{"formula": "orthorhombic iron cobalt germanide FeCoGe4", "sg": "No. 65", "xc": "r2SCAN+rVV10", "total magnetic moment per atom [Bohr magnetons per atom]": 0.2}
{"formula": "hexagonal rubidium silver selenide RbAgSe", "sg": "No. 194", "case": "on the lattice of RbAgS", "xc": "MN15", "computed minimum direct band gap [eV]": 2.435}